We ran HSE06 on rhombohedral O₃SbSc (space group R3̄, #148) and found that its formation energy per atom is -2.5 eV atom⁻¹.
When orthorhombic Sc-Ti-Ru compound ScTi₂Ru₃ (space group Cmmm, #65) is calculated with r2SCAN, the theoretical density is 8.19 g/cm3, the energy relative to the most stable decomposition products is 11 meV/atom, the cohesive energy of the solid is 6.13 eV atom⁻¹ and the electronic DOS g(EF) is 0.29 per eV per atom.
When trigonal CaAg₂Te₂ (calcium silver telluride) (space group P3̄m1, #164) is calculated with r²SCAN+rVV10, the calculated Eg is 1.5 eV.
When cubic CsKI₂ (cesium potassium iodide) (space group Fd3̄m, #227) is calculated with G₀W₀@r²SCAN (with r²SCAN's spin-orbit coupling added), the calculated lowest direct energy gap at the G0W0 level including spin–orbit interaction is 6.15 eV and the calculated G0W0+SOC direct–fundamental gap difference is 0.00 eV.
We ran r2SCAN on the (202̄1) facet of hexagonal Mn-Pt compound Mn₃Pt (space group P6₃/mmc, #194) and found that its electron work function is 4.4 eV.
We ran r²SCAN+rVV10 on the (201) facet of monoclinic PbSn₃O₈ (lead tin oxide) (space group P2/m, #10) and found that its ionization potential is 7.5 eV.
When rhombohedral MgAlBiTe (magnesium aluminum bismuth telluride) (space group R3m, #160) is calculated with G₀W₀@r²SCAN, with spin-orbit coupling where it matters, averaged at 300 K, over all directions, the average effective mass of holes in one-shot GW is 0.13 m_e.
When chalcopyrite MgSb₂Sn is calculated with HSE06, the calculated lowest direct bandgap is 0.98 eV, the theoretical density is 4.63 g/cm3 and the energy relative to the most stable decomposition products is 4 meV/atom.